Computed values

1. Zr₂NiPd₃Al₂ (No. 156): DFT-r2SCAN electrons per atom (filled shells, Zr 4d) 2.9, band centre from the Fermi level (filled shells, Zr 4d) -2.39 eV, electrons per atom (filled shells, Ni 3d) 8.8, band centre from the Fermi level (filled shells, Ni 3d) -1.96 eV, electrons per atom (filled shells, Pd 4d) 9.2, band centre from the Fermi level (filled shells, Pd 4d) -3.91 eV
2. CuCr₂O₇·2H₂O (No. 14): r2SCAN+U+rVV10 electrons per atom (filled shells, Cu 3d) 9.1, band centre from the valence band top (filled shells, Cu 3d) -2.94 eV, electrons per atom (filled shells, Cr 3d) 3.9, band centre from the valence band top (filled shells, Cr 3d) -3.77 eV, electrons per atom (filled shells, O 2p) 4.7, band centre from the valence band top (filled shells, O 2p) -2.66 eV